First-principles data

With r²SCAN with a full core hole, we obtain for an O atom (neighbours Ga at 1.84 Å (which has 4 O), Ga at 1.85 Å (4 O), Ga at 2.02 Å (4 O)) in amorphous GaZnO_x (Ga/Zn = 5/1) (undefected host, quenched structure no. 5, broadening width 1 eV, energies corrected to reproduce the experimental peak in ZnO) (remark: such values missed their lab check; a learned potential made the glass) an O K-edge absorption onset at a cross section of 0.25 Mb of 532.66 eV, a centroid energy of the O K-edge absorption spectrum between 528 and 548 eV of 538.72 eV, a X-ray absorption peak energy Ep (O K edge, 1st of 3 peaks) of 534.1 eV, an absorption peak position E_peak at the O K edge (peak 2 of 3) of 536.9 eV and an energy position of peak 3 of 3 in the O K-edge absorption spectrum of 545.3 eV.

Calculations on an O atom (neighbours Ga at 1.84 Å (which has 4 O), Zn at 1.99 Å (5 O), Zn at 2.05 Å (4 O), Zn at 2.11 Å (4 O)) in amorphous GaZnO_x (Ga/Zn = 1/1) (undefected host, quenched structure no. 7, broadening width 1 eV, energies corrected to reproduce the experimental peak in ZnO) with r²SCAN with half a core hole (remark: such values missed their lab check; a learned potential made the glass) yield an O K-edge absorption onset at a cross section of 0.25 Mb of 532.38 eV, a centroid energy of the O K-edge absorption spectrum between 528 and 548 eV of 539.12 eV, a X-ray absorption peak energy Ep (O K edge, 1st of 2 peaks) of 535.9 eV and an absorption peak position E_peak at the O K edge (peak 2 of 2) of 542.3 eV.

Calculations on an O atom (neighbours Ga at 1.83 Å (which has 5 O), Zn at 1.90 Å (4 O), Zn at 1.91 Å (4 O)) in InGaZnO4 in a low-density amorphous state at 5.53 g/cm³ (undefected host, quenched structure no. 7, broadening width 1 eV, energies corrected to reproduce the experimental peak in ZnO) with r²SCAN with a full core hole (remark: such values missed their lab check; a learned potential made the glass) yield an O K-edge absorption onset at a cross section of 0.25 Mb of 532.14 eV, a centroid energy of the O K-edge absorption spectrum between 528 and 548 eV of 538.83 eV, a X-ray absorption peak energy Ep (O K edge, 1st of 3 peaks) of 534.4 eV, an absorption peak position E_peak at the O K edge (peak 2 of 3) of 536.5 eV and an energy position of peak 3 of 3 in the O K-edge absorption spectrum of 541.4 eV.

Calculations on an O atom (neighbours In at 2.08 Å (which has 4 O), In at 2.11 Å (5 O), In at 2.17 Å (6 O)) in amorphous In2O3 (undefected host, quenched structure no. 7, broadening width 1 eV, energies corrected to reproduce the experimental peak in ZnO) with r²SCAN with a full core hole (remark: such values missed their lab check; a learned potential made the glass) yield an O K-edge absorption onset at a cross section of 0.25 Mb of 531.03 eV, a centroid energy of the O K-edge absorption spectrum between 528 and 548 eV of 537.81 eV, a X-ray absorption peak energy Ep (O K edge, 1st of 3 peaks) of 533.1 eV, an absorption peak position E_peak at the O K edge (peak 2 of 3) of 537.6 eV and an energy position of peak 3 of 3 in the O K-edge absorption spectrum of 546.4 eV.

With r²SCAN with half a core hole, we obtain for an O atom (neighbours Zn at 1.86 Å (which has 4 O), Zn at 1.87 Å (4 O), Zn at 1.93 Å (4 O)) in amorphous 1:3:6 indium-gallium-zinc oxide (undefected host, quenched structure no. 8, broadening width 1 eV, energies corrected to reproduce the experimental peak in ZnO) (remark: such values missed their lab check; a learned potential made the glass) an O K-edge absorption onset at a cross section of 0.25 Mb of 531.73 eV, a centroid energy of the O K-edge absorption spectrum between 528 and 548 eV of 538.91 eV, a X-ray absorption peak energy Ep (O K edge, 1st of 2 peaks) of 534.9 eV and an absorption peak position E_peak at the O K edge (peak 2 of 2) of 542.7 eV.

With r²SCAN with half a core hole, we obtain for an O atom (neighbours Ga at 1.81 Å (which has 4 O), Zn at 1.95 Å (4 O), In at 2.19 Å (6 O)) in amorphous 1:2:1 indium-gallium-zinc oxide (undefected host, quenched structure no. 7, broadening width 1 eV, energies corrected to reproduce the experimental peak in ZnO) (remark: such values missed their lab check; a learned potential made the glass) an O K-edge absorption onset at a cross section of 0.25 Mb of 532.11 eV, a centroid energy of the O K-edge absorption spectrum between 528 and 548 eV of 538.71 eV, a X-ray absorption peak energy Ep (O K edge, 1st of 2 peaks) of 537.6 eV and an absorption peak position E_peak at the O K edge (peak 2 of 2) of 544.6 eV.

With r²SCAN with half a core hole, we obtain for an O atom (neighbours In at 2.09 Å (which has 6 O), In at 2.10 Å (5 O), In at 2.11 Å (6 O)) in amorphous 4:1:1 indium-gallium-zinc oxide (undefected host, quenched structure no. 5, broadening width 1 eV, energies corrected to reproduce the experimental peak in ZnO) (remark: such values missed their lab check; a learned potential made the glass) an O K-edge absorption onset at a cross section of 0.25 Mb of 531.24 eV, a centroid energy of the O K-edge absorption spectrum between 528 and 548 eV of 538.21 eV, a X-ray absorption peak energy Ep (O K edge, 1st of 3 peaks) of 533.3 eV, an absorption peak position E_peak at the O K edge (peak 2 of 3) of 537.6 eV and an energy position of peak 3 of 3 in the O K-edge absorption spectrum of 539.5 eV.

Calculations on an O atom (neighbours In at 2.13 Å (which has 6 O), In at 2.17 Å (5 O), In at 2.18 Å (5 O), In at 2.24 Å (5 O)) in amorphous InZnO_x (In/Zn = 2/1) (undefected host, quenched structure no. 2, broadening width 1 eV, energies corrected to reproduce the experimental peak in ZnO) with r²SCAN with a full core hole (remark: such values missed their lab check; a learned potential made the glass) yield an O K-edge absorption onset at a cross section of 0.25 Mb of 531.51 eV, a centroid energy of the O K-edge absorption spectrum between 528 and 548 eV of 538.29 eV, a X-ray absorption peak energy Ep (O K edge, 1st of 2 peaks) of 533.2 eV and an absorption peak position E_peak at the O K edge (peak 2 of 2) of 539.6 eV.

With LAK with a full core hole on r²SCAN geometries, we obtain for an O atom (neighbours Zn at 1.95 Å (which has 3 O), Zn at 1.99 Å (4 O), Ga at 2.06 Å (5 O), Zn at 2.11 Å (5 O); 2.63 Å from the defect) at an O vacancy (charge +2; the missing O was bonded to 4 Zn; nearest metals Zn at 2.2 Å, Zn at 2.6 Å, Zn at 2.8 Å, Ga at 3.1 Å and Zn at 3.3 Å) in amorphous GaZnO_x (Ga/Zn = 1/2) (broadening = 1 eV, energy calibrated to expt. ZnO peak) (remark: such values missed their lab check; a learned potential made the glass; includes a lasting rearrangement of the glass) an O K-edge absorption onset at a cross section of 0.25 Mb of 531.87 eV, a centroid energy of the O K-edge absorption spectrum between 528 and 548 eV of 538.39 eV, a X-ray absorption peak energy Ep (O K edge, 1st of 3 peaks) of 534.0 eV, an absorption peak position E_peak at the O K edge (peak 2 of 3) of 538.5 eV and an energy position of peak 3 of 3 in the O K-edge absorption spectrum of 544.6 eV.

With r²SCAN with half a core hole, we obtain for an O atom (neighbours In at 2.06 Å (which has 6 O), In at 2.06 Å (7 O), In at 2.08 Å (6 O)) in amorphous InGaO_x (In/Ga = 2/1) (undefected host, quenched structure no. 7, broadening width 1 eV, energies corrected to reproduce the experimental peak in ZnO) (remark: such values missed their lab check; a learned potential made the glass) an O K-edge absorption onset at a cross section of 0.25 Mb of 531.29 eV, a centroid energy of the O K-edge absorption spectrum between 528 and 548 eV of 538.62 eV, a X-ray absorption peak energy Ep (O K edge, 1st of 5 peaks) of 532.9 eV, an absorption peak position E_peak at the O K edge (peak 2 of 5) of 534.8 eV, an energy position of peak 3 of 5 in the O K-edge absorption spectrum of 537.2 eV and a photon energy of the 4th of 5 absorption maxima at the oxygen K edge of 538.7 eV.

Calculations on an O atom (neighbours Ga at 1.87 Å (which has 4 O), Ga at 1.94 Å (3 O), In at 2.21 Å (6 O); 3.27 Å from the defect) at an O vacancy (charge 0; the missing O was bonded to 2 In and 2 Ga; nearest metals Ga at 1.5 Å, Ga at 1.7 Å, In at 2.5 Å, In at 2.7 Å and In at 3.6 Å) in amorphous InGaO_x (In/Ga = 3/1) (broadening = 1 eV, energy calibrated to expt. ZnO peak) with r²SCAN with a full core hole (remark: such values missed their lab check; a learned potential made the glass) yield an O K-edge absorption onset at a cross section of 0.25 Mb of 532.15 eV, a centroid energy of the O K-edge absorption spectrum between 528 and 548 eV of 538.55 eV, a X-ray absorption peak energy Ep (O K edge, 1st of 4 peaks) of 534.2 eV, an absorption peak position E_peak at the O K edge (peak 2 of 4) of 537.4 eV, an energy position of peak 3 of 4 in the O K-edge absorption spectrum of 540.4 eV and a photon energy of the 4th of 4 absorption maxima at the oxygen K edge of 545.0 eV.

With LAK with a full core hole on r²SCAN geometries, we obtain for an O atom (neighbours Ga at 1.88 Å (which has 4 O), Zn at 2.01 Å (4 O), Zn at 2.03 Å (4 O), Zn at 2.03 Å (4 O)) in amorphous GaZnO_x (Ga/Zn = 2/1) (undefected host, quenched structure no. 4, broadening width 1 eV, energies corrected to reproduce the experimental peak in ZnO) (remark: such values missed their lab check; a learned potential made the glass) an O K-edge absorption onset at a cross section of 0.25 Mb of 532.88 eV, a centroid energy of the O K-edge absorption spectrum between 528 and 548 eV of 538.29 eV, a X-ray absorption peak energy Ep (O K edge, 1st of 3 peaks) of 534.7 eV, an absorption peak position E_peak at the O K edge (peak 2 of 3) of 538.4 eV and an energy position of peak 3 of 3 in the O K-edge absorption spectrum of 544.2 eV.

Calculations on the mean spectrum of 8 random O atoms in amorphous InGaO_x (In/Ga = 1/5) (undefected host, quenched structure no. 1, broadening width 1 eV, energies corrected to reproduce the experimental peak in ZnO) with LAK with a full core hole on r²SCAN geometries (remark: such values missed their lab check; a learned potential made the glass) yield an O K-edge absorption onset at a cross section of 0.25 Mb of 532.58 eV, a centroid energy of the O K-edge absorption spectrum between 528 and 548 eV of 538.91 eV, a X-ray absorption peak energy Ep (O K edge, 1st of 2 peaks) of 534.7 eV and an absorption peak position E_peak at the O K edge (peak 2 of 2) of 538.8 eV.

With r²SCAN with a full core hole, we obtain for an O atom (neighbours In at 2.15 Å (which has 5 O), In at 2.17 Å (6 O), In at 2.20 Å (6 O), In at 2.24 Å (6 O)) in amorphous 10:1:1 indium-gallium-zinc oxide (undefected host, quenched structure no. 7, broadening width 1 eV, energies corrected to reproduce the experimental peak in ZnO) (remark: such values missed their lab check; a learned potential made the glass) an O K-edge absorption onset at a cross section of 0.25 Mb of 531.50 eV, a centroid energy of the O K-edge absorption spectrum between 528 and 548 eV of 538.30 eV, a X-ray absorption peak energy Ep (O K edge, 1st of 3 peaks) of 533.3 eV, an absorption peak position E_peak at the O K edge (peak 2 of 3) of 535.9 eV and an energy position of peak 3 of 3 in the O K-edge absorption spectrum of 538.2 eV.

With r²SCAN with a full core hole, we obtain for an O atom (of a hydroxyl; neighbours In at 2.18 Å (which has 6 O), In at 2.19 Å (6 O); H at 0.970 Å; 0.97 Å from the defect) at interstitial H (charge +1; as a hydroxyl; nearest metals In at 2.7 Å, In at 2.8 Å, Zn at 2.9 Å, Zn at 2.9 Å and Ga at 3.1 Å) in amorphous 1:1:2 indium-gallium-zinc oxide (broadening = 1 eV, energy calibrated to expt. ZnO peak) (remark: such values missed their lab check; a learned potential made the glass) an O K-edge absorption onset at a cross section of 0.25 Mb of 532.89 eV, a centroid energy of the O K-edge absorption spectrum between 528 and 548 eV of 539.13 eV, a X-ray absorption peak energy Ep (O K edge, 1st of 3 peaks) of 534.5 eV, an absorption peak position E_peak at the O K edge (peak 2 of 3) of 537.7 eV and an energy position of peak 3 of 3 in the O K-edge absorption spectrum of 545.4 eV.

Calculations on an O atom (neighbours In at 2.04 Å (which has 6 O), In at 2.09 Å (6 O), In at 2.09 Å (5 O)) in amorphous InZnO_x (In/Zn = 5/1) (undefected host, quenched structure no. 5, broadening width 1 eV, energies corrected to reproduce the experimental peak in ZnO) with r²SCAN with half a core hole (remark: such values missed their lab check; a learned potential made the glass) yield an O K-edge absorption onset at a cross section of 0.25 Mb of 531.00 eV, a centroid energy of the O K-edge absorption spectrum between 528 and 548 eV of 538.63 eV, a X-ray absorption peak energy Ep (O K edge, 1st of 4 peaks) of 533.0 eV, an absorption peak position E_peak at the O K edge (peak 2 of 4) of 537.4 eV, an energy position of peak 3 of 4 in the O K-edge absorption spectrum of 539.8 eV and a photon energy of the 4th of 4 absorption maxima at the oxygen K edge of 542.4 eV.